BaSrZr$_2$O$_6$ (No. 123), uniaxially strained by +1.6% along [100] | HSE06@PBE | calculated electronic band gap: 5.07 eV
Ag3AuIn4N4I4 (C2), -1.2% uniaxial strain along [010] | PBE | calculated electronic band gap: 0.00 eV
ThCu2Sn2 (P4/nmm), -2% biaxial strain in the (001) plane | r2SCAN+SOC | calculated electronic band gap: 0.00 eV
cubic barium titanium oxide (No. 221), under uniaxial strain of +2% in the [001] direction, other dimensions fixed | PBEsol | calculated electronic band gap: 1.65 eV [measured: unstrained BaTiO3 (Pm-3m): band gap = 3.41 eV (thermal gap from high-temperature equilibrium conductivity (above 600 C), conductivity minimum vs PO2)]